DFT results

Within HSE06 hybrid DFT, Al<sub>2</sub>Ga<sub>2</sub>Pd<sub>3</sub>Sr<sub>2</sub>Zn [I2<sub>1</sub>2<sub>1</sub>2<sub>1</sub>] is found to have an average volume per atom of 20.4 Å³ per atom.